Computed values

With DFT (r2SCAN), we obtain for NaLi2Ag2 in P4/mmm a net spin moment of 0.0 μ_B/atom. With r²SCAN+U, we obtain for Pr2CuFeO6 in P2_1/c (remark: without scattering by spins) a lattice thermal conductivity along the a axis at 300 K from the Boltzmann transport equation with r2SCAN+U of 5.81 W m⁻¹ K⁻¹, a κ_lat,b (300 K, BTE, r²SCAN+U) of 4.40 W m⁻¹ K⁻¹, a lattice thermal conductivity along the c axis at 300 K (BTE, r2SCAN+U) of 5.53 W m⁻¹ K⁻¹, a largest principal value of the r2SCAN+U BTE lattice thermal conductivity tensor at 300 K of 5.82 W m⁻¹ K⁻¹ and an average lattice thermal conductivity of the isotopically pure crystal at 300 K (BTE, r2SCAN+U) of 5.18 W m⁻¹ K⁻¹.